First-principles data

tetragonal BaTiO<sub>3</sub> (BTO) in No. 87, +1% equibiaxial strain in (001); PET-OMat-S (machine-learned potential); total energy per atom referenced to zero strain 0.914 meV/atom; average in-plane stress (tensile positive) 0.875 GPa
InS (indium monosulfide), 2D sheet, in-plane strain: +0.8%, biaxial; DFT (PBEsol); total energy per atom referenced to zero strain 0.565 meV/atom; mean normal membrane stress (tension positive) 0.640 N/m
In3GaP4 in P3m1, +2% uniaxial strain along [1-100]; GFN1-xTB (tight binding); total energy per atom referenced to zero strain 2.439 meV/atom; σ<sub>uniaxial</sub> (tensile > 0) 1.551 GPa
hexagonal Li<sub>6</sub>PBi in No. 187, -1.5% equibiaxial strain in (0001); DFT (PBEsol); total energy per atom referenced to zero strain 2.595 meV/atom; average in-plane stress (tensile positive) -1.628 GPa
cubic Rb<sub>3</sub>Bi, uniaxially strained by +0.75% along [111]; r2SCAN meta-GGA; total energy per atom referenced to zero strain 0.202 meV/atom; σ<sub>uniaxial</sub> (tensile > 0) 0.189 GPa
rhombohedral Mg<sub>3</sub>Zn<sub>2</sub>O<sub>5</sub> in No. 166, strained +1.12% in shear between [1-100] and [11-20]; rigid-ion Morse (force field); total energy per atom referenced to zero strain 0.388 meV/atom; tangential stress 1.190 GPa
orthorhombic Cu<sub>6</sub>SnGe in No. 25, +3% uniaxial deformation along [001], cell otherwise fixed; SevenNet-0 (machine-learned potential); total energy per atom referenced to zero strain 4.575 meV/atom; σ<sub>uniaxial</sub> (tensile > 0) 3.425 GPa
CdHgAsBr in R3m, -1.2% uniaxial strain along [0001]; DFT (PBEsol); total energy per atom referenced to zero strain 0.600 meV/atom; σ<sub>uniaxial</sub> (tensile > 0) -0.505 GPa
rhombohedral Zr<sub>2</sub>Ti<sub>3</sub>N<sub>5</sub> in No. 166, +0.5% equibiaxial strain in (0001); PET-MAD-S 1.6 (machine-learned potential); total energy per atom referenced to zero strain 0.648 meV/atom; average in-plane stress (tensile positive) 1.930 GPa
orthorhombic ZnSiO<sub>3</sub> (zinc metasilicate) in No. 44, uniaxially strained by -1% along [010]; rigid-ion Morse (force field); total energy per atom referenced to zero strain 0.685 meV/atom; σ<sub>uniaxial</sub> (tensile > 0) -2.412 GPa
tetragonal Cu<sub>2</sub>CdTiTe<sub>4</sub> in No. 121, +1% uniaxial deformation along [110], cell otherwise fixed; DFT (PBE); total energy per atom referenced to zero strain 0.561 meV/atom; σ<sub>uniaxial</sub> (tensile > 0) 0.664 GPa
1T-HfS2 in P-3m1, +2% biaxial strain in the (0001) plane; PET-OMat-S+D3(BJ) (machine-learned potential); total energy per atom referenced to zero strain 8.770 meV/atom; average in-plane stress (tensile positive) 3.213 GPa
27R-silicon carbide, +2% equibiaxial strain in (0001); Tersoff (force field); total energy per atom referenced to zero strain 13.95 meV/atom; average in-plane stress (tensile positive) 10.99 GPa
monoclinic GaAlSb<sub>2</sub> in No. 8, +1.6% uniaxial deformation along [001], cell otherwise fixed; PET-OMAD-S (machine-learned potential); total energy per atom referenced to zero strain 1.840 meV/atom; σ<sub>uniaxial</sub> (tensile > 0) 1.287 GPa
Zn2SiGeN4 in Pc, -1% biaxial strain in the (001) plane; MACE-MPA-0 (machine-learned potential); total energy per atom referenced to zero strain 2.430 meV/atom; average in-plane stress (tensile positive) -3.478 GPa
rock-salt yttrium nitride in No. 225, -0.8% equibiaxial strain in (001); r2SCAN meta-GGA; total energy per atom referenced to zero strain 2.411 meV/atom; average in-plane stress (tensile positive) -3.160 GPa